With DFT-r2SCAN, we obtain for La3Ag5Zn6 (Immm) a L* of 84, a CIELAB red-green coordinate a* of 1, a CIELAB b* of 5 and a chroma (C*ab) of 5.
Calculations on CaMg2Au2In2 (R-3m) with DFT-r2SCAN yield a L* of 76, a CIELAB red-green coordinate a* of 10, a CIELAB b* of 0.00 and a chroma (C*ab) of 10.
With r2SCAN+rVV10, we obtain for Sr4CaY3Te8 (R-3m) a L* of 43, a CIELAB red-green coordinate a* of 0.00, a CIELAB b* of -14 and a chroma (C*ab) of 14.
With DFT-r2SCAN, we obtain for La3PtIn3Ge2 (P-62m) a L* of 77, a CIELAB red-green coordinate a* of 4, a CIELAB b* of 0.00 and a chroma (C*ab) of 4.
With DFT-r2SCAN, we obtain for CaPt3Ga2 (P6/mmm) a L* of 84, a CIELAB red-green coordinate a* of 1, a CIELAB b* of -2 and a chroma (C*ab) of 2.
With DFT-r2SCAN, we obtain for CaPt3Ga4 (P4/mmm) a L* of 85, a CIELAB red-green coordinate a* of 0.00, a CIELAB b* of 17 and a chroma (C*ab) of 17.
Calculations on YNi3Si3 (I4/mmm) with DFT-r2SCAN yield a L* of 71, a CIELAB red-green coordinate a* of 2, a CIELAB b* of 3 and a chroma (C*ab) of 3.
Calculations on Mg5Ir6Si (Immm) with DFT-r2SCAN yield a L* of 76, a CIELAB red-green coordinate a* of -4, a CIELAB b* of 1 and a chroma (C*ab) of 4.
With DFT-r2SCAN, we obtain for Rh2ZnSi (P4/mmm) a L* of 75, a CIELAB red-green coordinate a* of 2, a CIELAB b* of 2 and a chroma (C*ab) of 2.
With DFT-r2SCAN, we obtain for MgAg3Al3 (R-3) a L* of 76, a CIELAB red-green coordinate a* of 0.00, a CIELAB b* of -11 and a chroma (C*ab) of 11.
With DFT-r2SCAN, we obtain for Y4PdAu3 (Pmm2) a L* of 79, a CIELAB red-green coordinate a* of 0.00, a CIELAB b* of 10 and a chroma (C*ab) of 10.
Calculations on BaTiSe2S (P4/mmm) with r2SCAN+rVV10 yield a L* of 79, a CIELAB red-green coordinate a* of -6, a CIELAB b* of 15 and a chroma (C*ab) of 16.
With DFT-r2SCAN, we obtain for Zr2TiPd3 (Cmmm) a L* of 76, a CIELAB red-green coordinate a* of 4, a CIELAB b* of 10 and a chroma (C*ab) of 11.
Calculations on La2PdGa3Ge4 (P-4m2) with DFT-r2SCAN yield a L* of 82, a CIELAB red-green coordinate a* of 0.00, a CIELAB b* of 1 and a chroma (C*ab) of 1.
Calculations on YMgInAl (Pmmm) with DFT-r2SCAN yield a L* of 84, a CIELAB red-green coordinate a* of -2, a CIELAB b* of -1 and a chroma (C*ab) of 2.
With DFT-r2SCAN, we obtain for NbMo2 (Fmmm) a L* of 82, a CIELAB red-green coordinate a* of -1, a CIELAB b* of 1 and a chroma (C*ab) of 2.
Calculations on HfCuSn (P63mc) with DFT-r2SCAN yield a L* of 74, a CIELAB red-green coordinate a* of 3, a CIELAB b* of -1 and a chroma (C*ab) of 4.
With DFT-r2SCAN, we obtain for La3NiPd2Sn3 (P-62m) a L* of 76, a CIELAB red-green coordinate a* of 1, a CIELAB b* of 0.00 and a chroma (C*ab) of 1.
Calculations on SrIrO3 (C2/c) with DFT-r2SCAN yield a L* of 40, a CIELAB red-green coordinate a* of 5, a CIELAB b* of -8 and a chroma (C*ab) of 10.
Calculations on V3CoNi4 (I4/mmm) with DFT-r2SCAN yield a L* of 84, a CIELAB red-green coordinate a* of 0.00, a CIELAB b* of 0.00 and a chroma (C*ab) of 0.00.
Calculations on Ca5Ag2Ge (I4/mcm) with DFT-r2SCAN yield a L* of 80, a CIELAB red-green coordinate a* of 0.00, a CIELAB b* of 8 and a chroma (C*ab) of 8.
With DFT-r2SCAN, we obtain for SmNiGe3 (Cmmm) a L* of 78, a CIELAB red-green coordinate a* of 0.00, a CIELAB b* of 4 and a chroma (C*ab) of 4.
With DFT-r2SCAN, we obtain for Sc2RhCu (Pmma) a L* of 73, a CIELAB red-green coordinate a* of 5, a CIELAB b* of 16 and a chroma (C*ab) of 17.
Calculations on Sc5TiP6 (C2/m) with DFT-r2SCAN yield a L* of 71, a CIELAB red-green coordinate a* of -1, a CIELAB b* of 1 and a chroma (C*ab) of 2.